{"compound": "wurtzite gallium nitride", "system": "Ge_N defect, N↑ − N↓ equivalent to 1 μB at q = 0 and 0 μB at q = -1", "method": "DFT (r2SCAN)", "remark": "such energies were too low in their lab check", "vertical emission energy if radiative (electron capture at charge 0) [eV]": 0.51, "vertical photoionization energy (electron release from charge -1) [eV]": 1.46, "vertical emission energy if radiative (hole capture at charge -1) [eV]": 0.91, "vertical photoionization energy (hole release from charge 0) [eV]": 1.86}
{"compound": "bare amorphous InGaZnO4", "system": "surface In atom (bonded to 3 O; 0.9 Å below the adsorbate-free surface's top heavy atom) beside reacted AlMe2Cl (split into CH3AlCl (on O) and CH3 (on O)), coverage 0.86 per nm²", "method": "PBEsol ΔSCF on r2SCAN+rVV10 geometries", "remark": "its lab check passed, but had no case like this; one small patch, and a learned potential made the glass; other products may be lower", "core-level In 3d5/2 binding-energy shift (relative to the substrate's own line) [eV]": 0.60}
{"compound": "thermal ALD, film: WSi2, starting surface: tetragonal WSi2(112), Si-terminated, pulse sequence: W(CO)6, Si2H6", "system": "doses: 10 Pa for 2 s then 100 Pa for 10 s, with 5 s purges", "method": "a mean-field microkinetic model on r2SCAN+rVV10//rev-vdW-DF2 (worse than guessing on published processes)", "remark": "this model missed its lab check; growth from the precursor alone may be false; the model has no sink for the precursor's carbon, so any that stays limits growth; saturation is unsure, as dense layers rebuild the surface; no growth of WSi2, with solid SiC favoured; that may be false, as this functional puts deposition too far uphill; not yet steady", "net Si growth per cycle (200 °C) [atoms/nm²]": 0.00, "net W growth per cycle (200 °C) [atoms/nm²]": 0.00}
{"compound": "the aqueous cleavage of the Si-F bond of Si(SiH3)3-F (a cluster model of silicon after a halogen's etch) by OH⁻", "system": "no further explicit waters, etchant at 1 mol/L, associative path", "method": "DLPNO-CCSD(T)/CBS//B3LYP-D4 plus ωB97M-V/SMD solvation", "remark": "this method missed its lab check; with so few waters the separated reactants lie too high, so the etchant seems too reactive", "Gibbs energy barrier at 25 °C (largest rise from the reactants or any minimum reached first) [kJ/mol]": 32.1, "log10 of the Eyring rate per bond in s⁻¹ (25 °C, 1 mol/L of etchant)": 7.2}
{"compound": "fragmentation of surface-bound SiCl2N(C(CH3)(NCH(CH3)2))(CH(CH3)2) into the adsorbates N,N'-diisopropylacetamidinate and SiCl2 on the cobalt/silicon-terminated (100) face of CoSi", "system": "iPr-amd: N,N'-diisopropylacetamidinate", "method": "harmonic transition-state theory on rev-vdW-DF2", "remark": "this method missed its lab check on barriers", "log10 of the forward rate constant in s⁻¹ (200 °C)": 11.1, "log10 of the forward rate constant in s⁻¹ (300 °C)": 11.5, "log10 of the forward rate constant in s⁻¹ (400 °C)": 11.8, "log10 of the backward rate constant in s⁻¹ (300 °C, per site at unit coverages)": 8.9}
{"compound": "BN", "space_group": "F-43m", "system": "interstitial As, charge -1, no free-carrier scattering", "method": "r2SCAN + T-matrix and Boltzmann transport", "remark": "this method missed its lab check on dopants that give free carriers; the defect's scattering is probably a little low", "threshold defect concentration (lowering the lattice thermal conductivity at 300 K by 10%) [cm⁻³]": 1.9e+18, "threshold defect concentration (lowering the lattice thermal conductivity at 300 K by 50%) [cm⁻³]": 3.3e+19}
{"compound": "single W atom on S-deficient freestanding monolayer 1H-NbS2, one S atom removed from the top surface", "system": "at the transition state for crossing the sheet", "method": "rev-vdW-DF2", "height above the sheet's mid-plane [Å]": -0.89, "Bader charge of W [e]": 1.02, "Hirshfeld moment of W [μB]": 0.00, "net spin moment [μB]": 0, "shortest W-S distance [Å]": 2.29, "shortest W-Nb distance [Å]": 2.68}
{"compound": "C", "space_group": "Fd-3m", "system": "F on C's site, charge +2, spin 1/2, about C3v symmetry, nucleus: C with 4 C at 1.47 to 1.57 Å, 1.47 Å from the atom with the most spin, mean of 3 alike", "method": "r2SCAN on HSE06 geometries", "remark": "in a test radical the isotropic part was over 25% off the all-electron value", "isotropic ¹³C hyperfine coupling a [MHz]": -12.7, "axial ¹³C hyperfine coupling b (A∥ = a + 2b) [MHz]": 1.32}
{"compound": "gas-phase abstraction Ir(EtCp)(chd) + H → Ir(cyclo[C(CH2CH2)CHCHCHCH])(chd) + H2", "system": "chd: 1,3-cyclohexadiene", "method": "ωB97M-V//ωB97X-D3(BJ)", "remark": "this method missed its lab check on activation energies", "activation enthalpy at 298 K (from separated reactants, doublet path) [kJ/mol]": 39.2}
{"compound": "tetragonal rutile tin dioxide", "system": "As_O defect", "method": "DD-RSH-CAM", "distance from the As atom to its nearest neighbour, Sn (charge 0) [Å]": 2.38, "displacement of the As atom from the lattice site (charge 0) [Å]": 0.43, "distance from the As atom to its nearest neighbour, Sn (charge -1) [Å]": 2.37, "displacement of the As atom from the lattice site (charge -1) [Å]": 0.74}
{"compound": "AlMe3 adsorbed on GaAs(110), with one OH on each top Ga and one H on each top As", "system": "intact molecule, surface coverage 0.74 nm^-2", "method": "r2SCAN+rVV10", "remark": "the surface is metastable, as it has a lower form; at best metastable, as a reacted form is lower in r2SCAN+rVV10", "net Bader charge on the adsorbate [e]": 0.02, "vacuum level shift on adsorption [eV]": 0.52}
{"compound": "wurtzite GaN alloyed with Li and Nb at 16.7% and 16.7% of the cation sites, respectively", "system": "zero external stress, random alloy modelled by one Ga32Li8Nb8N48 SQS", "method": "DFT (r2SCAN)", "remark": "not checked against measurements; the gap is narrow, which makes responses unsure", "electromechanical coupling kt² [%]": 2.4}